* MgAg2Cu (I-4m2, no. 119), neutral H interstitial, relative to the pure elements, supercell of 36 atoms: PET-MAD-S 1.6 (machine-learned potential) ΔEf 0.4 eV
* CaMgLa2 (P4mm, no. 99), neutral La-on-Ca antisite, relative to the pure elements, supercell of 32 atoms: MACE-MPA-0 (machine-learned potential) ΔEf 0.0 eV
* Cd4Hg3Se3Te4 (Cm, no. 8), neutral Se vacancy (site 2 of 3), relative to the pure elements, supercell of 42 atoms: r2SCAN+SOC (remark: doubtful: it includes the strain energy of another functional's geometry) ΔEf 2.2 eV
* HfZrSn2S8 (C2/m, no. 12), neutral Hf self-interstitial, relative to the pure elements, supercell of 24 atoms: optPBE-vdW (remark: doubtful: a label or description may not fit the structure that was computed) ΔEf -4.1 eV
* TaMo3Ge7Si (Pm, no. 6), neutral Ge vacancy (next to 5 Ge and 5 Mo), relative to the pure elements, supercell of 24 atoms: HSE (remark: doubtful: it includes the strain energy of another functional's geometry) ΔEf 3.9 eV
* AgTlI2 (I4/mcm, no. 140), neutral Li interstitial, relative to the pure elements, supercell of 32 atoms: GGA-PBEsol ΔEf -0.4 eV
* Y3Sc4AlN8 (P2, no. 3), neutral Al-on-Sc antisite (site 4 of 4), relative to the pure elements, supercell of 32 atoms: HSE (remark: doubtful: it includes the strain energy of another functional's geometry) ΔEf 2.4 eV
* lithium hexafluorostannate (P4_2/mnm, no. 136), neutral F vacancy (site 1 of 2), relative to the pure elements, supercell of 36 atoms: BLYP (remark: doubtful: it includes the strain energy of another functional's geometry) ΔEf 4.2 eV
* B6P5As (Cm), neutral P vacancy (site 1 of 5), 24-atom cell, from the pure elements: r²SCAN (remark: doubtful: the cell, or its vacuum, may be too small for this result) ΔEf 4.7 eV
* GaAl6P2As5 (Imm2, no. 44), neutral Al vacancy (site 1 of 6), relative to the pure elements, supercell of 28 atoms: r2SCAN+SOC (remark: doubtful: it includes the strain energy of another functional's geometry) ΔEf 4.0 eV
* FeCoPd2 (I4/mmm, no. 139), neutral Pd vacancy, relative to the pure elements, supercell of 32 atoms: r²SCAN ΔEf 1.9 eV
* VFe2Ni (P4/mmm, no. 123), neutral Ni vacancy, relative to the pure elements, supercell of 32 atoms: r2SCAN+rVV10 (remark: doubtful: it includes the strain energy of another functional's geometry) ΔEf 2.4 eV
* NbMo15 (Pm-3m, no. 221), neutral Mo vacancy (site 4 of 4), 32-atom supercell, Nb-rich conditions: PET-OMAD-S (machine-learned potential) ΔEf 3.0 eV
* Mn2CuGe (P4/mmm, no. 123), neutral H interstitial, relative to the pure elements, supercell of 32 atoms: PET-OMat-S (machine-learned potential) ΔEf -0.1 eV
* HfNi6Sn (P4/mmm, no. 123), neutral Sn vacancy, relative to the pure elements, supercell of 32 atoms: r²SCAN ΔEf 3.1 eV
* Na2LiRhCl6 (R3), neutral Rh interstitial, 30-atom cell, from the pure elements: GGA-PBEsol ΔEf 3.1 eV